Calculated properties

an adsorbed Au monomer at a type-B step (triangular microfacet) on Zn(0001) was studied in GGA-PBEsol (remark: the same calculation in r2SCAN+rVV10 missed its lab check on barriers; the adatom is metastable, as it's lower once it enters or rearranges the surface), where its upper-terrace diffusion barrier (hopping) equals 0.026 eV, its edge-diffusion activation barrier at the lower step edge (hop mechanism) equals 0.372 eV, its E$_{hop}$ for descent over the step (from the upper edge) equals 0.090 eV, its ES barrier for descent by hopping, E$_{saddle}$(step) − E$_{saddle}$(terrace) equals -0.134 eV, its activation energy for step descent via the exchange mechanism, starting at the upper edge equals 0.018 eV and its step-edge (Ehrlich–Schwoebel) barrier for interlayer exchange, descent saddle minus terrace saddle equals -0.206 eV.
Within r2SCAN+rVV10, an isolated Nb adatom at the A step of stepped Ir(111) (square microfacet) (remark: this method missed its lab check on barriers) is found to have an upper-terrace diffusion barrier (hopping) of 0.511 eV, an edge-diffusion activation barrier at the lower step edge (hop mechanism) of 0.950 eV, an E$_{hop}$ for descent over the step (from the upper edge) of 1.092 eV, an ES barrier for descent by hopping, E$_{saddle}$(step) − E$_{saddle}$(terrace) of 0.643 eV, an activation energy for step descent via the exchange mechanism, starting at the upper edge of 0.647 eV and a step-edge (Ehrlich–Schwoebel) barrier for interlayer exchange, descent saddle minus terrace saddle of 0.199 eV.
a single Cr adatom at a close-packed step of Au(100) was studied in RPBE (remark: the same calculation in r2SCAN+rVV10 missed its lab check on barriers), where its upper-terrace diffusion barrier (hopping) equals 0.651 eV, its edge-diffusion activation barrier at the lower step edge (hop mechanism) equals 0.395 eV, its E$_{hop}$ for descent over the step (from the upper edge) equals 0.804 eV, its ES barrier for descent by hopping, E$_{saddle}$(step) − E$_{saddle}$(terrace) equals 0.167 eV, its activation energy for step descent via the exchange mechanism, starting at the upper edge equals 0.182 eV and its step-edge (Ehrlich–Schwoebel) barrier for interlayer exchange, descent saddle minus terrace saddle equals -0.455 eV.
an isolated Cr adatom at the A step of stepped Rh(111) (square microfacet) was studied in RPBE (remark: the same calculation in r2SCAN+rVV10 missed its lab check on barriers), where its upper-terrace diffusion barrier (hopping) equals 0.117 eV, its edge-diffusion activation barrier at the lower step edge (hop mechanism) equals 0.439 eV, its E$_{hop}$ for descent over the step (from the upper edge) equals 0.425 eV, its ES barrier for descent by hopping, E$_{saddle}$(step) − E$_{saddle}$(terrace) equals 0.454 eV, its activation energy for step descent via the exchange mechanism, starting at the upper edge equals 0.377 eV and its step-edge (Ehrlich–Schwoebel) barrier for interlayer exchange, descent saddle minus terrace saddle equals 0.406 eV.
Within r2SCAN+rVV10, a single Mn atom adsorbed at a close-packed step of Al(100) (remark: this method missed its lab check on barriers; the adatom is metastable, as it's lower once it enters or rearranges the surface) is found to have an upper-terrace diffusion barrier (hopping) of 0.686 eV, an edge-diffusion activation barrier at the lower step edge (hop mechanism) of 0.343 eV, an E$_{hop}$ for descent over the step (from the upper edge) of 0.962 eV, an ES barrier for descent by hopping, E$_{saddle}$(step) − E$_{saddle}$(terrace) of 0.213 eV, an activation energy for step descent via the exchange mechanism, starting at the upper edge of 0.299 eV and a step-edge (Ehrlich–Schwoebel) barrier for interlayer exchange, descent saddle minus terrace saddle of -0.451 eV.
Within r2SCAN+rVV10, an adsorbed Au monomer at a type-B step (triangular microfacet) on Ag(111) (remark: this method missed its lab check on barriers) is found to have an upper-terrace diffusion barrier (hopping) of 0.071 eV, an edge-diffusion activation barrier at the lower step edge (hop mechanism) of 0.422 eV, an E$_{hop}$ for descent over the step (from the upper edge) of 0.396 eV, an ES barrier for descent by hopping, E$_{saddle}$(step) − E$_{saddle}$(terrace) of 0.290 eV, an activation energy for step descent via the exchange mechanism, starting at the upper edge of 0.126 eV and a step-edge (Ehrlich–Schwoebel) barrier for interlayer exchange, descent saddle minus terrace saddle of 0.020 eV.
Within r2SCAN+rVV10, a single Ru adatom at an Ta-decorated B step of Ru(0001) (triangular microfacet, Ta in every third edge site) (remark: this method missed its lab check on barriers; the program warned about an electronic state; the slab's magnetism may be an artefact; the added element's arrangement is assumed) is found to have an upper-terrace diffusion barrier (hopping) of 0.598 eV, an edge-diffusion activation barrier at the lower step edge (hop mechanism) of 0.706 eV, an E$_{hop}$ for descent over the step (from the upper edge) of 0.932 eV, an ES barrier for descent by hopping, E$_{saddle}$(step) − E$_{saddle}$(terrace) of 0.313 eV, an activation energy for step descent via the exchange mechanism, starting at the upper edge of 0.604 eV and a step-edge (Ehrlich–Schwoebel) barrier for interlayer exchange, descent saddle minus terrace saddle of -0.015 eV.
Within r2SCAN+rVV10, an isolated Au adatom at the A step of stepped Zr(0001) (square microfacet) (remark: this method missed its lab check on barriers; the slab's magnetism may be an artefact) is found to have an upper-terrace diffusion barrier (hopping) of 0.167 eV, an edge-diffusion activation barrier at the lower step edge (hop mechanism) of 0.416 eV, an E$_{hop}$ for descent over the step (from the upper edge) of 0.507 eV, an ES barrier for descent by hopping, E$_{saddle}$(step) − E$_{saddle}$(terrace) of 0.508 eV, an activation energy for step descent via the exchange mechanism, starting at the upper edge of 0.384 eV and a step-edge (Ehrlich–Schwoebel) barrier for interlayer exchange, descent saddle minus terrace saddle of 0.385 eV.
Within r2SCAN+rVV10, an isolated Zn adatom at the A step of stepped Hf(0001) (square microfacet) (remark: this method missed its lab check on barriers; the slab's magnetism may be an artefact) is found to have an upper-terrace diffusion barrier (hopping) of 0.202 eV, an edge-diffusion activation barrier at the lower step edge (hop mechanism) of 0.439 eV, an activation energy for step descent via the exchange mechanism, starting at the upper edge of 0.843 eV and a step-edge (Ehrlich–Schwoebel) barrier for interlayer exchange, descent saddle minus terrace saddle of 0.779 eV.
Within r2SCAN+rVV10, a single Ni atom adsorbed at a close-packed step of W(110) (remark: this method missed its lab check on barriers; the slab's magnetism may be an artefact) is found to have an upper-terrace diffusion barrier (hopping) of 0.527 eV, an edge-diffusion activation barrier at the lower step edge (hop mechanism) of 0.576 eV, an E$_{hop}$ for descent over the step (from the upper edge) of 0.868 eV and an ES barrier for descent by hopping, E$_{saddle}$(step) − E$_{saddle}$(terrace) of 0.523 eV.
Within RPBE, a single Zr adatom at a close-packed step of V(110) (remark: the same calculation in r2SCAN+rVV10 missed its lab check on barriers) is found to have an upper-terrace diffusion barrier (hopping) of 0.118 eV, an E$_{hop}$ for descent over the step (from the upper edge) of 1.250 eV, an ES barrier for descent by hopping, E$_{saddle}$(step) − E$_{saddle}$(terrace) of 1.318 eV, an activation energy for step descent via the exchange mechanism, starting at the upper edge of 0.365 eV and a step-edge (Ehrlich–Schwoebel) barrier for interlayer exchange, descent saddle minus terrace saddle of 0.433 eV.
Within r2SCAN+rVV10, a single Pt atom adsorbed at a close-packed step of Nb(110) (remark: this method missed its lab check on barriers; the program warned about an electronic state; the slab's magnetism may be an artefact) is found to have an upper-terrace diffusion barrier (hopping) of 0.558 eV, an E$_{hop}$ for descent over the step (from the upper edge) of 1.088 eV, an ES barrier for descent by hopping, E$_{saddle}$(step) − E$_{saddle}$(terrace) of 0.705 eV, an activation energy for step descent via the exchange mechanism, starting at the upper edge of 0.557 eV and a step-edge (Ehrlich–Schwoebel) barrier for interlayer exchange, descent saddle minus terrace saddle of 0.174 eV.
Within r2SCAN+rVV10, an isolated Ni adatom at the A step of stepped Pt(111) (square microfacet) (remark: this method missed its lab check on barriers; the slab's magnetism may be an artefact) is found to have an upper-terrace diffusion barrier (hopping) of 0.256 eV, an edge-diffusion activation barrier at the lower step edge (hop mechanism) of 0.675 eV, an E$_{hop}$ for descent over the step (from the upper edge) of 0.505 eV, an ES barrier for descent by hopping, E$_{saddle}$(step) − E$_{saddle}$(terrace) of 0.247 eV, an activation energy for step descent via the exchange mechanism, starting at the upper edge of 0.471 eV and a step-edge (Ehrlich–Schwoebel) barrier for interlayer exchange, descent saddle minus terrace saddle of 0.212 eV.